DFT results

Ti2AuGa (Cmcm); PET-OMat, harmonic, on a structure that the potential relaxed and DFT didn't; MLIP-predicted lowest ω_opt(Γ) (< 0 if imaginary) 52 cm-1; ML-potential frequency of the top Gamma-point phonon excluding the LO shift 258 cm-1; lowest cell-doubling zone-boundary phonon frequency (MLIP, imaginary modes shown as negative) 47 cm-1; largest imaginary phonon frequency from a machine-learning potential (given as negative, 0 if none) 0 cm-1; upper limit of the phonon spectrum predicted by an ML potential 258 cm-1; average phonon frequency from a machine-learning interatomic potential 153 cm-1
gadolinium ruthenium oxide Gd₂RuO₅ (C2/m); PET-OMat, harmonic, on a structure that the potential relaxed and DFT didn't; MLIP-predicted lowest ω_opt(Γ) (< 0 if imaginary) 99 cm-1; ML-potential frequency of the top Gamma-point phonon excluding the LO shift 631 cm-1; lowest cell-doubling zone-boundary phonon frequency (MLIP, imaginary modes shown as negative) 46 cm-1; largest imaginary phonon frequency from a machine-learning potential (given as negative, 0 if none) 0 cm-1; upper limit of the phonon spectrum predicted by an ML potential 634 cm-1; average phonon frequency from a machine-learning interatomic potential 305 cm-1
aluminum zirconium molybdenum sulfide AlZrMoS₅ (R3m); PET-OMat, harmonic, on a structure that the potential relaxed and DFT didn't; MLIP-predicted lowest ω_opt(Γ) (< 0 if imaginary) 29 cm-1; ML-potential frequency of the top Gamma-point phonon excluding the LO shift 464 cm-1; lowest cell-doubling zone-boundary phonon frequency (MLIP, imaginary modes shown as negative) 14 cm-1; largest imaginary phonon frequency from a machine-learning potential (given as negative, 0 if none) 0 cm-1; upper limit of the phonon spectrum predicted by an ML potential 464 cm-1; average phonon frequency from a machine-learning interatomic potential 246 cm-1
tin selenide Sn₃Se₅ (C2/m); PET-MAD, harmonic, on a structure that the potential relaxed and DFT didn't; MLIP-predicted lowest ω_opt(Γ) (< 0 if imaginary) 31 cm-1; ML-potential frequency of the top Gamma-point phonon excluding the LO shift 241 cm-1; lowest cell-doubling zone-boundary phonon frequency (MLIP, imaginary modes shown as negative) 11 cm-1; largest imaginary phonon frequency from a machine-learning potential (given as negative, 0 if none) 0 cm-1; upper limit of the phonon spectrum predicted by an ML potential 248 cm-1; average phonon frequency from a machine-learning interatomic potential 128 cm-1
ZnTi₂GeS₆ (Imma); PET-MAD, harmonic, on a structure that the potential relaxed and DFT didn't; MLIP-predicted lowest ω_opt(Γ) (< 0 if imaginary) 46 cm-1; ML-potential frequency of the top Gamma-point phonon excluding the LO shift 392 cm-1; lowest cell-doubling zone-boundary phonon frequency (MLIP, imaginary modes shown as negative) 34 cm-1; largest imaginary phonon frequency from a machine-learning potential (given as negative, 0 if none) 0 cm-1; upper limit of the phonon spectrum predicted by an ML potential 394 cm-1; average phonon frequency from a machine-learning interatomic potential 206 cm-1
ScGaHfO5 (Pnma); PET-MAD, harmonic, on a structure that the potential relaxed and DFT didn't; MLIP-predicted lowest ω_opt(Γ) (< 0 if imaginary) 52 cm-1; ML-potential frequency of the top Gamma-point phonon excluding the LO shift 755 cm-1; lowest cell-doubling zone-boundary phonon frequency (MLIP, imaginary modes shown as negative) 30 cm-1; largest imaginary phonon frequency from a machine-learning potential (given as negative, 0 if none) 0 cm-1; upper limit of the phonon spectrum predicted by an ML potential 774 cm-1; average phonon frequency from a machine-learning interatomic potential 380 cm-1
SrMg5Ge3 (Pnma); PET-MAD, harmonic, on a structure that the potential relaxed and DFT didn't; MLIP-predicted lowest ω_opt(Γ) (< 0 if imaginary) 60 cm-1; ML-potential frequency of the top Gamma-point phonon excluding the LO shift 323 cm-1; lowest cell-doubling zone-boundary phonon frequency (MLIP, imaginary modes shown as negative) 34 cm-1; largest imaginary phonon frequency from a machine-learning potential (given as negative, 0 if none) 0 cm-1; upper limit of the phonon spectrum predicted by an ML potential 332 cm-1; average phonon frequency from a machine-learning interatomic potential 179 cm-1
NbRuS4 (Pc); PET-MAD, harmonic, on a structure that the potential relaxed and DFT didn't; MLIP-predicted lowest ω_opt(Γ) (< 0 if imaginary) 24 cm-1; ML-potential frequency of the top Gamma-point phonon excluding the LO shift 418 cm-1; lowest cell-doubling zone-boundary phonon frequency (MLIP, imaginary modes shown as negative) -34 cm-1; largest imaginary phonon frequency from a machine-learning potential (given as negative, 0 if none) -34 cm-1; upper limit of the phonon spectrum predicted by an ML potential 435 cm-1
yttrium cobalt titanium nitride YCo₃Ti₂N₄ (C2/m); PET-OMat, harmonic, on a structure that the potential relaxed and DFT didn't; MLIP-predicted lowest ω_opt(Γ) (< 0 if imaginary) 20 cm-1; ML-potential frequency of the top Gamma-point phonon excluding the LO shift 768 cm-1; lowest cell-doubling zone-boundary phonon frequency (MLIP, imaginary modes shown as negative) -100 cm-1; largest imaginary phonon frequency from a machine-learning potential (given as negative, 0 if none) -100 cm-1; upper limit of the phonon spectrum predicted by an ML potential 768 cm-1
BaYZrPdAu (I4/mmm); PET-MAD, harmonic, on a structure that the potential relaxed and DFT didn't; MLIP-predicted lowest ω_opt(Γ) (< 0 if imaginary) 3 cm-1; ML-potential frequency of the top Gamma-point phonon excluding the LO shift 189 cm-1; lowest cell-doubling zone-boundary phonon frequency (MLIP, imaginary modes shown as negative) 1 cm-1; largest imaginary phonon frequency from a machine-learning potential (given as negative, 0 if none) 0 cm-1; upper limit of the phonon spectrum predicted by an ML potential 189 cm-1; average phonon frequency from a machine-learning interatomic potential 90 cm-1
strontium magnesium germanide SrMg₂Ge (Cmcm); PET-MAD, harmonic, on a structure that the potential relaxed and DFT didn't; MLIP-predicted lowest ω_opt(Γ) (< 0 if imaginary) 83 cm-1; ML-potential frequency of the top Gamma-point phonon excluding the LO shift 259 cm-1; lowest cell-doubling zone-boundary phonon frequency (MLIP, imaginary modes shown as negative) 53 cm-1; largest imaginary phonon frequency from a machine-learning potential (given as negative, 0 if none) 0 cm-1; upper limit of the phonon spectrum predicted by an ML potential 278 cm-1; average phonon frequency from a machine-learning interatomic potential 156 cm-1
nickel titanium telluride NiTi₂Te₅ (Cmcm); PET-MAD, harmonic, on a structure that the potential relaxed and DFT didn't; MLIP-predicted lowest ω_opt(Γ) (< 0 if imaginary) 25 cm-1; ML-potential frequency of the top Gamma-point phonon excluding the LO shift 265 cm-1; lowest cell-doubling zone-boundary phonon frequency (MLIP, imaginary modes shown as negative) 9 cm-1; largest imaginary phonon frequency from a machine-learning potential (given as negative, 0 if none) 0 cm-1; upper limit of the phonon spectrum predicted by an ML potential 265 cm-1; average phonon frequency from a machine-learning interatomic potential 129 cm-1
zinc scandium niobium nitride ZnScNb₂N₅ (Cm); PET-MAD, harmonic, on a structure that the potential relaxed and DFT didn't; MLIP-predicted lowest ω_opt(Γ) (< 0 if imaginary) -71 cm-1; ML-potential frequency of the top Gamma-point phonon excluding the LO shift 799 cm-1; lowest cell-doubling zone-boundary phonon frequency (MLIP, imaginary modes shown as negative) -73 cm-1; largest imaginary phonon frequency from a machine-learning potential (given as negative, 0 if none) -73 cm-1; upper limit of the phonon spectrum predicted by an ML potential 826 cm-1
PtWCl6 (C2/m); PET-MAD, harmonic, on a structure that the potential relaxed and DFT didn't; MLIP-predicted lowest ω_opt(Γ) (< 0 if imaginary) 55 cm-1; ML-potential frequency of the top Gamma-point phonon excluding the LO shift 379 cm-1; lowest cell-doubling zone-boundary phonon frequency (MLIP, imaginary modes shown as negative) 13 cm-1; largest imaginary phonon frequency from a machine-learning potential (given as negative, 0 if none) 0 cm-1; upper limit of the phonon spectrum predicted by an ML potential 381 cm-1; average phonon frequency from a machine-learning interatomic potential 194 cm-1
Sr2SnC3 (C2/m); PET-OMat, harmonic, on a structure that the potential relaxed and DFT didn't; MLIP-predicted lowest ω_opt(Γ) (< 0 if imaginary) 30 cm-1; ML-potential frequency of the top Gamma-point phonon excluding the LO shift 1482 cm-1; lowest cell-doubling zone-boundary phonon frequency (MLIP, imaginary modes shown as negative) 17 cm-1; largest imaginary phonon frequency from a machine-learning potential (given as negative, 0 if none) 0 cm-1; upper limit of the phonon spectrum predicted by an ML potential 1482 cm-1; average phonon frequency from a machine-learning interatomic potential 462 cm-1
Sr2AgF7 (C2/c); PET-MAD, harmonic, on a structure that the potential relaxed and DFT didn't; MLIP-predicted lowest ω_opt(Γ) (< 0 if imaginary) 36 cm-1; ML-potential frequency of the top Gamma-point phonon excluding the LO shift 573 cm-1; lowest cell-doubling zone-boundary phonon frequency (MLIP, imaginary modes shown as negative) -5 cm-1; upper limit of the phonon spectrum predicted by an ML potential 588 cm-1
ScV2Ge (Cmcm); PET-OMat, harmonic, on a structure that the potential relaxed and DFT didn't; MLIP-predicted lowest ω_opt(Γ) (< 0 if imaginary) 28 cm-1; ML-potential frequency of the top Gamma-point phonon excluding the LO shift 299 cm-1; lowest cell-doubling zone-boundary phonon frequency (MLIP, imaginary modes shown as negative) 11 cm-1; largest imaginary phonon frequency from a machine-learning potential (given as negative, 0 if none) 0 cm-1; upper limit of the phonon spectrum predicted by an ML potential 299 cm-1; average phonon frequency from a machine-learning interatomic potential 193 cm-1
gold gallium oxide AuGa₃O₆ (P2/m); PET-MAD, harmonic, on a structure that the potential relaxed and DFT didn't; MLIP-predicted lowest ω_opt(Γ) (< 0 if imaginary) 71 cm-1; ML-potential frequency of the top Gamma-point phonon excluding the LO shift 774 cm-1; lowest cell-doubling zone-boundary phonon frequency (MLIP, imaginary modes shown as negative) 33 cm-1; largest imaginary phonon frequency from a machine-learning potential (given as negative, 0 if none) 0 cm-1; upper limit of the phonon spectrum predicted by an ML potential 804 cm-1; average phonon frequency from a machine-learning interatomic potential 375 cm-1
KSbTeSe (P2₁/m); a learned potential, harmonic, on a structure that the potential relaxed and DFT didn't; MLIP-predicted lowest ω_opt(Γ) (< 0 if imaginary) 16 cm-1; ML-potential frequency of the top Gamma-point phonon excluding the LO shift 250 cm-1; lowest cell-doubling zone-boundary phonon frequency (MLIP, imaginary modes shown as negative) 9 cm-1; largest imaginary phonon frequency from a machine-learning potential (given as negative, 0 if none) 0 cm-1; upper limit of the phonon spectrum predicted by an ML potential 251 cm-1; average phonon frequency from a machine-learning interatomic potential 110 cm-1
YHf3N5 (Cmcm); PET-MAD, harmonic, on a structure that the potential relaxed and DFT didn't; MLIP-predicted lowest ω_opt(Γ) (< 0 if imaginary) 54 cm-1; ML-potential frequency of the top Gamma-point phonon excluding the LO shift 744 cm-1; lowest cell-doubling zone-boundary phonon frequency (MLIP, imaginary modes shown as negative) 36 cm-1; largest imaginary phonon frequency from a machine-learning potential (given as negative, 0 if none) 0 cm-1; upper limit of the phonon spectrum predicted by an ML potential 744 cm-1; average phonon frequency from a machine-learning interatomic potential 343 cm-1
intermetallic Fe₁₁CuAl₂₂ (P4/mmm); a learned potential, harmonic, on a structure that the potential relaxed and DFT didn't; MLIP-predicted lowest ω_opt(Γ) (< 0 if imaginary) 39 cm-1; ML-potential frequency of the top Gamma-point phonon excluding the LO shift 461 cm-1; lowest cell-doubling zone-boundary phonon frequency (MLIP, imaginary modes shown as negative) 19 cm-1; largest imaginary phonon frequency from a machine-learning potential (given as negative, 0 if none) 0 cm-1; upper limit of the phonon spectrum predicted by an ML potential 464 cm-1; average phonon frequency from a machine-learning interatomic potential 281 cm-1
calcium gold gallium oxide CaAuGaO₄ (Pnna); PET-MAD, harmonic, on a structure that the potential relaxed and DFT didn't; MLIP-predicted lowest ω_opt(Γ) (< 0 if imaginary) -115 cm-1; ML-potential frequency of the top Gamma-point phonon excluding the LO shift 662 cm-1; lowest cell-doubling zone-boundary phonon frequency (MLIP, imaginary modes shown as negative) -92 cm-1; largest imaginary phonon frequency from a machine-learning potential (given as negative, 0 if none) -115 cm-1; upper limit of the phonon spectrum predicted by an ML potential 676 cm-1
IrZn4C3 (P-3); PET-MAD, harmonic, on a structure that the potential relaxed and DFT didn't; MLIP-predicted lowest ω_opt(Γ) (< 0 if imaginary) 6 cm-1; ML-potential frequency of the top Gamma-point phonon excluding the LO shift 1553 cm-1; lowest cell-doubling zone-boundary phonon frequency (MLIP, imaginary modes shown as negative) -42 cm-1; largest imaginary phonon frequency from a machine-learning potential (given as negative, 0 if none) -42 cm-1; upper limit of the phonon spectrum predicted by an ML potential 1571 cm-1
YBiIrSe5 (P21/m); PET-MAD, harmonic, on a structure that the potential relaxed and DFT didn't; MLIP-predicted lowest ω_opt(Γ) (< 0 if imaginary) 5 cm-1; ML-potential frequency of the top Gamma-point phonon excluding the LO shift 271 cm-1; lowest cell-doubling zone-boundary phonon frequency (MLIP, imaginary modes shown as negative) 2 cm-1; largest imaginary phonon frequency from a machine-learning potential (given as negative, 0 if none) 0 cm-1; upper limit of the phonon spectrum predicted by an ML potential 271 cm-1; average phonon frequency from a machine-learning interatomic potential 135 cm-1
zirconium oxide Zr₃O₂ (Cmc2₁); PET-MAD, harmonic, on a structure that the potential relaxed and DFT didn't; MLIP-predicted lowest ω_opt(Γ) (< 0 if imaginary) 64 cm-1; ML-potential frequency of the top Gamma-point phonon excluding the LO shift 582 cm-1; lowest cell-doubling zone-boundary phonon frequency (MLIP, imaginary modes shown as negative) 34 cm-1; largest imaginary phonon frequency from a machine-learning potential (given as negative, 0 if none) 0 cm-1; upper limit of the phonon spectrum predicted by an ML potential 582 cm-1; average phonon frequency from a machine-learning interatomic potential 272 cm-1
barium palladium silicide BaPd₃Si₅ (R3m); PET-MAD, harmonic, on a structure that the potential relaxed and DFT didn't; MLIP-predicted lowest ω_opt(Γ) (< 0 if imaginary) 86 cm-1; ML-potential frequency of the top Gamma-point phonon excluding the LO shift 407 cm-1; lowest cell-doubling zone-boundary phonon frequency (MLIP, imaginary modes shown as negative) 62 cm-1; largest imaginary phonon frequency from a machine-learning potential (given as negative, 0 if none) 0 cm-1; upper limit of the phonon spectrum predicted by an ML potential 415 cm-1; average phonon frequency from a machine-learning interatomic potential 211 cm-1
gadolinium nickel oxide Gd₂Ni₂O₅ (R32); PET-OMat, harmonic, on a structure that the potential relaxed and DFT didn't; MLIP-predicted lowest ω_opt(Γ) (< 0 if imaginary) 30 cm-1; ML-potential frequency of the top Gamma-point phonon excluding the LO shift 567 cm-1; lowest cell-doubling zone-boundary phonon frequency (MLIP, imaginary modes shown as negative) 15 cm-1; largest imaginary phonon frequency from a machine-learning potential (given as negative, 0 if none) 0 cm-1; upper limit of the phonon spectrum predicted by an ML potential 572 cm-1; average phonon frequency from a machine-learning interatomic potential 282 cm-1
barium magnesium tin selenide BaMgSn₂Se₆ (C2/c); PET-MAD, harmonic, on a structure that the potential relaxed and DFT didn't; MLIP-predicted lowest ω_opt(Γ) (< 0 if imaginary) 33 cm-1; ML-potential frequency of the top Gamma-point phonon excluding the LO shift 261 cm-1; lowest cell-doubling zone-boundary phonon frequency (MLIP, imaginary modes shown as negative) 26 cm-1; largest imaginary phonon frequency from a machine-learning potential (given as negative, 0 if none) 0 cm-1; upper limit of the phonon spectrum predicted by an ML potential 275 cm-1; average phonon frequency from a machine-learning interatomic potential 132 cm-1
SrCo2GeO6 (P63/m); PET-MAD, harmonic, on a structure that the potential relaxed and DFT didn't; MLIP-predicted lowest ω_opt(Γ) (< 0 if imaginary) 49 cm-1; ML-potential frequency of the top Gamma-point phonon excluding the LO shift 665 cm-1; lowest cell-doubling zone-boundary phonon frequency (MLIP, imaginary modes shown as negative) 32 cm-1; largest imaginary phonon frequency from a machine-learning potential (given as negative, 0 if none) 0 cm-1; upper limit of the phonon spectrum predicted by an ML potential 665 cm-1; average phonon frequency from a machine-learning interatomic potential 404 cm-1
La2Zn3P4 (Pmn21); PET-MAD, harmonic, on a structure that the potential relaxed and DFT didn't; MLIP-predicted lowest ω_opt(Γ) (< 0 if imaginary) 54 cm-1; ML-potential frequency of the top Gamma-point phonon excluding the LO shift 342 cm-1; lowest cell-doubling zone-boundary phonon frequency (MLIP, imaginary modes shown as negative) 39 cm-1; largest imaginary phonon frequency from a machine-learning potential (given as negative, 0 if none) 0 cm-1; upper limit of the phonon spectrum predicted by an ML potential 342 cm-1; average phonon frequency from a machine-learning interatomic potential 178 cm-1
chromium hafnium oxide CrHfO₅ (P4₁2₁2); PET-MAD, harmonic, on a structure that the potential relaxed and DFT didn't; MLIP-predicted lowest ω_opt(Γ) (< 0 if imaginary) 28 cm-1; ML-potential frequency of the top Gamma-point phonon excluding the LO shift 1031 cm-1; lowest cell-doubling zone-boundary phonon frequency (MLIP, imaginary modes shown as negative) 33 cm-1; largest imaginary phonon frequency from a machine-learning potential (given as negative, 0 if none) 0 cm-1; upper limit of the phonon spectrum predicted by an ML potential 1031 cm-1; average phonon frequency from a machine-learning interatomic potential 410 cm-1
Ag₂RhSiSe₅ (P2₁/m); PET-MAD, harmonic, on a structure that the potential relaxed and DFT didn't; MLIP-predicted lowest ω_opt(Γ) (< 0 if imaginary) 25 cm-1; ML-potential frequency of the top Gamma-point phonon excluding the LO shift 439 cm-1; lowest cell-doubling zone-boundary phonon frequency (MLIP, imaginary modes shown as negative) 15 cm-1; largest imaginary phonon frequency from a machine-learning potential (given as negative, 0 if none) 0 cm-1; upper limit of the phonon spectrum predicted by an ML potential 443 cm-1; average phonon frequency from a machine-learning interatomic potential 159 cm-1